Within DFT (PBEsol), Li2SbTe in Amm2 is found to have a density of states within about 0.2 eV of the Fermi level of 0.246 states/eV per atom, a mean Fermi velocity of 11.23 10⁵ m/s, a Drude plasma energy (mean over directions) of 6.301 eV and a resistivity times mean free path, ρλ (mean over directions) of 14.53 10⁻¹⁶ Ω m².

Within rMS-RPBEl, Pb3Cd2S5 in R-3m is found to have a hole mass (harmonic mean over directions) of 0.585 m_e.